Computed values

Within PET-MAD-S 1.6+D3(BJ) (machine-learned potential), Cd3HgZn2Se6 (P3m1) is found to have an elastic constant C44 of 14.71 GPa, a Poisson's ratio (Hill average) of 0.352, a longitudinal speed of sound in a polycrystal of 3.571 km/s, a transverse speed of sound in a polycrystal of 1.705 km/s and an elastic Debye temperature of 191.7 K. H2SiMoO6 (R-3) was studied in PBE, where its computed smallest direct gap equals 1.587 eV. Within MACE-MPA-0 (machine-learned potential), MnFe5Se6 (P-3m1) (remark: without LO-TO splitting) is found to have a highest zone-center phonon of 167 cm⁻¹. Within rVV10, NiI2 (nickel diiodide) (C2/m) (-2.4% strain along [100], no Poisson relaxation) is found to have a mean distance to the nearest neighbour of 2.728 Å, a shortest distance from I to its first shell of neighbours of 2.728 Å and a longest distance from I to its first shell of neighbours of 2.766 Å.